First-principles data

## free-standing (-111) slab of monoclinic (P21/c) Hf0.5Zr0.5O2 with 5 cation layers, Hf/Zr alternating plane by plane, after adsorption of 4 H2O per side per 44 Å² cell
one-shot HSE06 on r²SCAN+rVV10 orbitals and geometries results
remark: the same calculation in r2SCAN+rVV10 missed its lab check
surface energy (mean of both faces, relative to the crystal and free H2O at 0 K): -0.30 J/m2
energy change from the bare film (per H2O taken up, negative if favorable): -0.948 eV

## monoclinic hafnium oxide (#14), interstitial fluorine paired with fluorine replacing oxygen, charge-state-specific ground-state geometry
HSE results
remark: the supercell may bias an open shell's anisotropy; not checked against measurements
transition level above the valence band top at a hydrostatic volume change of -1.5% (0/-1): 5.696 eV
transition level above the valence band top at a hydrostatic volume change of +1.5% (0/-1): 5.599 eV
transition level above the valence band top at -2% biaxial strain in the (001) plane (0/-1): 5.783 eV
transition level above the valence band top at +2% biaxial strain in the (001) plane (0/-1): 5.551 eV
transition level above the valence band top at -1% strain under uniaxial stress along [100] (0/-1): 5.706 eV
transition level above the valence band top at +1% strain under uniaxial stress along [100] (0/-1): 5.573 eV